First-principles data

At the r2SCAN shifted to the HSE06 gap + SOC level, CsBiZnTe₃ in Cmcm, #63 shows an a-axis refractive index at 589 nm of 4.12, a n_b(589 nm) of 3.55 and a refractive index n_c at 589 nm of 2.69. At the r²SCAN level, Ba₃Ge₅ in Cmcm, #63 shows a L* of 69, a CIE 1976 a* coordinate of -4, a CIELAB b* (+ yellow, − blue) of -1 and a CIELAB chroma C* of 4. According to r²SCAN, GaHfTa₂N₂ in P6₃/mmc, #194 has a distance between the nearest tantalum and nitrogen atoms of 2.20 Å, a distance between the nearest hafnium and nitrogen atoms of 2.21 Å and a distance between the nearest gallium and tantalum atoms of 2.81 Å. According to r2SCAN+U shifted to the HSE06 gap, Ba₃V₂O₇ in I4/mmm, #139 has an ordinary refractive index at 589 nm of 2.24 and a refractive index n_c at 589 nm of 2.41.